Simulation summary

Crystal & Symmetry & Case & Functional & Result & experiment \\
\hline
GeK$_{3}$Ni$_{3}$O$_{17}$Ta$_{3}$ & P3m1, No. 156 & - & DFT-r2SCAN & bulk modulus 200 GPa & - \\
CoSb$_{2}$TiZn & Pmn2$_{1}$, No. 31 & - & r2SCAN+rVV10 & volume 20 Å³ per atom & - \\
BiO$_{7}$W$_{2}$ & P$\bar{1}$, No. 2 & - & r2SCAN+U & bulk modulus 83 GPa & - \\
Cu$_{4}$O & C2/c, No. 15 & - & DFT-r2SCAN & largest atomic moment 0.54 μB; magnetisation 0.03 T; size of the spin polarisation at Fermi level 14 %; lead of parallel spins over the best other order -33.8 meV per magnetic atom & - \\
FeO$_{10}$TaY$_{4}$ & Pmc2$_{1}$, No. 26 & - & r2SCAN+U & formation energy -3.3 eV per atom & - \\
Y3Fe4Si6 & Cmmm & - & DFT-r2SCAN & computed band gap 0.0 eV & - \\
Ga$_{2}$HgS$_{2}$ & P$\bar{3}$m1, No. 164 & - & r2SCAN+rVV10 & formation energy -0.4 eV per atom & - \\
F$_{2}$OPt & P2$_{1}$/c, No. 14 & - & r2SCAN+rVV10 & formation energy -1.2 eV per atom & - \\
AgCu$_{3}$O$_{2}$P & Amm2, No. 38 & - & r2SCAN+rVV10 & formation energy -0.6 eV per atom & - \\
CrHfNSe2 & P21/m & - & r2SCAN+rVV10 & density 7.69 g/cm³; energy above competing phases 17 meV/atom; cohesive energy 5.50 eV/atom; states at Fermi level 0.09 per eV per atom & - \\
Mn$_{2}$Mo & P6$_{3}$/mmc, No. 194 & - & DFT-r2SCAN & magnetic moment 0.0 μB per atom & - \\
NiAs-type RhBi & P63/mmc & (21-31) surface & DFT-r2SCAN & work function 4.3 eV & - \\
CdCu$_{2}$SeSnTe$_{3}$ & Cm, No. 8 & - & r2SCAN+rVV10 & volume 28 Å³ per atom & - \\
Ca$_{2}$Si (dicalcium silicide) & Pbcm, No. 57 & - & DFT-r2SCAN & density 2.00 g/cm³; energy above competing phases 68 meV/atom; cohesive energy 3.43 eV/atom & Ca2Si (Pnma): density 2.12 g/cm³ (X-ray density) \\
Y4Fe6NiSi9 & C2 & - & DFT-r2SCAN & shear modulus 74 GPa; Young's modulus 184 GPa & - \\
KO$_{9}$RuSr$_{2}$Tc$_{2}$ & I4/mmm, No. 139 & - & DFT-HSE06 & largest atomic moment 1.56 μB; magnetisation 0.00 T & - \\
CoFe$_{3}$Rh$_{2}$ & P$\bar{3}$m1, No. 164 & - & r2SCAN+rVV10 & magnetic moment 2.3 μB per atom & - \\
SrMg2Ge & Cmcm & - & DFT-r2SCAN & density 3.39 g/cm³; energy above competing phases 61 meV/atom; cohesive energy 2.69 eV/atom; states at Fermi level 0.39 per eV per atom & - \\
IrPtS$_{5}$Zr & P$\bar{1}$, No. 2 & - & r2SCAN+rVV10 & volume 20 Å³ per atom & - \\
ordered Sn$_{0.7}$Ge$_{0.3}$ & C2/m, No. 12 & - & DFT-r2SCAN & formation energy 0.0 eV per atom & - \\
Rb$_{2}$UO$_{4}$ (rubidium uranate) & I4/mmm, No. 139 & - & DFT-HSE06 & Young's modulus in HSE06 70 GPa; shear modulus 27 GPa; bulk modulus 53 GPa; shear modulus of the softest plane and direction 13.0 GPa; minimum thermal conductivity 0.64 W/(m K) & - \\
CO$_{2}$Ti$_{4}$ & R$\bar{3}$m, No. 166 & - & r2SCAN+rVV10 & density 5.10 g/cm³; energy above competing phases 80 meV/atom; cohesive energy 6.68 eV/atom; states at Fermi level 0.40 per eV per atom & - \\
Cs$_{3}$GeS$_{3}$Te & C2/m, No. 12 & (11$\bar{2}$) surface plane & DFT-r2SCAN & surface energy 0.1 J/m² & - \\
NdNiSb & F-43m & temperature: 300, doping: 20 & a constant relaxation time in r2SCAN with spin-orbit coupling & Seebeck coefficient with 10²⁰ electrons per cm³ at 300 K from the bands alone -227 μV/K; Seebeck coefficient with 10²⁰ holes per cm³ at 300 K from the bands alone 128 μV/K & - \\
GeSe$_{5}$V$_{2}$ & R$\bar{3}$m, No. 166 & - & r2SCAN+rVV10 & volume 22 Å³ per atom & - \\
CrFeO$_{9}$PRbTlV & C2/m, No. 12 & - & r2SCAN+U & gain of a spin spiral over the lowest collinear order 0.0 meV per magnetic atom; angle from collinear of the spiral's nearest spins that turn 0.00 °; twist of the spin spiral 0 ° per nm & - \\
Al$_{2}$C$_{2}$Ca & P$\bar{3}$m1, No. 164 & (01$\bar{1}$2) surface plane & DFT-r2SCAN & surface energy 1.6 J/m² & - \\
Mg$_{3}$O$_{8}$V$_{5}$ & P4$_{2}$/mmc, No. 131 & - & r2SCAN+U & magnetic moment 0.0 μB per atom & - \\
N$_{5}$Nb$_{2}$SrTi & Amm2, No. 38 & - & DFT-r2SCAN & density 5.51 g/cm³; cohesive energy 6.10 eV/atom; states at Fermi level 0.289 per eV per atom & - \\
CuLa$_{5}$O$_{15}$Ti$_{3}$ & P3c1, No. 158 & - & r2SCAN+U & formation energy -3.4 eV per atom & - \\
C$_{2}$Ca$_{2}$GaN$_{5}$ & P2$_{1}$, No. 4 & - & DFT-r2SCAN & magnetic moment 0.0 μB per atom & - \\
BaNbO$_{4}$Rb & Pnma, No. 62 & - & G0W0 with the Bethe-Salpeter equation (from r2SCAN) & computed optical gap by G0W0 and the Bethe-Salpeter equation 5.70 eV; energy of the lowest direct exciton by G0W0 and the Bethe-Salpeter equation 5.70 eV; computed binding energy of the exciton that the optical gap counts 0.92 eV & - \\